Task: estimate the r2SCAN result for Zn2SeTe (R3m, No. 160).
Answer: volume 26 Å³/atom

Task: estimate the EAM (force field) result for PdCo3 (Fm-3m).
Answer: volume 12 Å³/atom

Q: What does optB88-vdW give for 2H-WTe2 (P63/mmc)?
A: The volume is 27 Å³/atom.

Task: estimate the PBE result for VWC2 (P-6m2, No. 187).
Answer: volume 11 Å³/atom